Simulation summary

r²SCAN+rVV10 run on IrSiTa [F-43m, No. 216] finished: formation energy = -0.81 eV per atom
r²SCAN run on Cu2O4Sc [P42/mmc, No. 131] finished: largest atomic moment = 0.24 μB, magnetisation = 0.00 T, size of the spin polarisation at Fermi level = 0.0 %, lead of parallel spins over the best other order = -12 meV per magnetic atom
r²SCAN+U run on Fe2KO4 [C2/m, No. 12] (remark: the magnetic order is undecided) finished: largest atomic moment = 3.95 μB, magnetisation = 0.73 T, lead of parallel spins over the best other order = -24 meV per magnetic atom
PBE run on CrK2S2 [Cmc21, No. 36] finished: density = 2.45 g/cm³, energy above competing phases = 91 meV/atom, cohesive energy = 3.27 eV/atom
rev-vdW-DF2 run on ClIPd [P21/c, No. 14] finished: magnetic moment = 0.00 μB per atom
PBE run on orthorhombic CaF3K [Pnma, No. 62] finished: magnetic moment = 0.00 μB per atom
r²SCAN run on Al2Na2O5Zn [C2/m, No. 12] finished: volume = 9.5 Å³ per atom
r²SCAN run on B9O [C2/m, No. 12] finished: density = 2.55 g/cm³, energy above competing phases = 26 meV/atom, cohesive energy = 6.32 eV/atom